Within r2SCAN, an In atom (bonded to 5 O; 3.35 Å from the defect) at an O vacancy holding one H (charge +1; as H on metal; the missing O was bonded to 1 Ga and 3 Zn; nearest metals Zn at 1.8 Å, Zn at 1.9 Å, Zn at 2.6 Å, Ga at 3.0 Å and In at 3.4 Å) in amorphous InGaZnO4 (remark: such values missed their lab check, which had only other elements; a learned potential made the glass; the sign means little, as η is near 1) is found to have a ¹¹⁵In NQCC (C_Q) of -93 MHz and a quadrupolar asymmetry of 0.99.